MACE-MPA-0 (machine-learned potential) predicts that a (10-11) slab of Pd2Ni3 (space group R-3m, no. 166) (slab thickness = 4.5 Å) has a specific surface energy of 1.75 J/m^2.

r2SCAN+SOC predicts that magnesium on the iridium site in Nb3Ir (space group Pm-3n, no. 223) (substituted fraction x = 1/8) has a substitution energy E_sub of 3.08 eV.

DFT-r2SCAN predicts that a neutral cadmium-on-tellurium antisite defect (next to 4 Cd) in Cd5Zn3Se6Te2 (space group R3m, no. 160) (relative to the pure elements, supercell of 48 atoms) has a formation enthalpy of 2.37 eV.

DFT-HSE06 gives a neutral iron vacancy defect in CaFeO2Cl (space group C2/m, no. 12) (relative to the pure elements, supercell of 30 atoms) (remark: not the ground state; doubtful: it includes the strain energy of another functional's geometry) a formation enthalpy of 7.16 eV.

vdW-DF predicts that a (100) slab of ScMnPt2 (space group I4/mmm, no. 139) (slab thickness = 6.1 Å) has a work function of 3.69 eV.

DFT-r2SCAN gives MgGaAlS3Te (space group P1, no. 1) a formation energy per atom of -1.07 eV per atom.

DFT (LDA) gives O substituting for N (6-fold site) in Mg3BN3 (space group P4/mmm) (1 in 24) a theoretical widest DOS gap near the Fermi level EF of 0.324 eV and a theoretical energy gap between occupied and unoccupied states of 0.000 eV.

DFT-HSE06 gives neutral hydrogen at an interstitial site in GeSi11 (space group R3, no. 146) (48-atom supercell) a theoretical widest DOS gap near the Fermi level EF of 0.455 eV, a theoretical energy gap between occupied and unoccupied states of 0.087 eV and a maximum atom-resolved spin moment of 0.049 μ_B.

DFT-PBEsol gives K substituting for Ba in Ba4As (space group I4/m) (1 in 20) a substitution energy E_sub of 0.39 eV.

DFT-PBEsol gives Cs2MgSnTe4 (space group I-42m, no. 121) an ε(0) of 9.5.

DFT-PBEsol predicts that a (10-10) slab of ScZrIn (space group P63/mmc, no. 194) (slab thickness = 4.3 Å) has a specific surface energy of 1.53 J/m^2.

r2SCAN+rVV10 predicts that cobalt on the magnesium site (site 2 of 2) in beta-MgMoO4 (space group C2/m, no. 12) (substituted fraction x = 1/8) has a total spin moment per cell of 3 μ_B and a maximum atom-resolved spin moment of 2.619 μ_B.

HISS predicts that a (001) film of MoCo2 (about 8 Å thick ({0001} on the underlying hexagonal axes)) has a theoretical Eg of 0.00 eV.

HLE17 gives a neutral H interstitial in Cs2ZrO3 (space group Cmcm) (36-atom cell) a theoretical widest DOS gap near the Fermi level EF of 4.655 eV and a theoretical energy gap between occupied and unoccupied states of 0.000 eV.

DFT-r2SCAN gives In substituting for Pb (next to 4 S and 2 Se) in PbSnSSe (space group P2/m) (1 in 8) (remark: doubtful: the cells may differ in a second way, such as a distortion that only some of them made, so their differences needn't come from the stated change) an a-axis lattice constant of 7.325 Å, a length of lattice vector b of 4.250 Å, a lattice parameter c of 7.408 Å, a ⟨d⟩ from the doped site to its 6 NNs of 3.073 Å and a relative variation of the volume per atom of 0.532 %.

DFT (LDA) gives a neutral calcium vacancy defect in Ca4InSb (space group P4/mmm, no. 123) (24-atom supercell) a DOS near EF (about ±0.4 eV) of 0.552 states/eV per atom.

DFT-PBEsol gives a (010) slab of La2NiGaSi2 (space group Imm2, no. 44) (slab thickness = 8.4 Å) a theoretical Eg of 0.00 eV.

r2SCAN+D3(BJ) gives TiVSnS6 (space group R3, no. 146) a DOS near EF (about ±0.2 eV) of 0.310 states/eV per atom.

DFT-PBEsol gives the (100) surface of Ta5Cr (space group C2/m) (9.7 Å film) a work function of 4.01 eV.

DFT (LDA) gives Cr3W3Pt2 (space group R32) (remark: doubtful: it includes the strain energy of another functional's geometry) an enthalpy of mixing ΔH_mix from the Pm-3n end members Cr3Pt and W3Pt of 0.586 meV per atom.

DFT (LDA) gives the (10-11) surface of Po (space group R-3m) (13.1 Å film) (remark: doubtful) a work function of 4.75 eV.

DFT-r2SCAN predicts that a (010) slab of Rb2ZrCl4Br2 (space group C2/m, no. 12) (slab thickness = 10.9 Å) has a specific surface energy of 0.09 J/m^2.

MACE-MPA-0 (machine-learned potential) predicts that iridium on the cobalt site in MnCoGa2 (space group P4/mmm, no. 123) (substituted fraction x = 1/8) has a substitution energy E_sub of -0.13 eV.

AM05 gives a (010) slab of YSc5S6 (space group C2/m, no. 12) (slab thickness = 5.5 Å) a work function of 2.62 eV.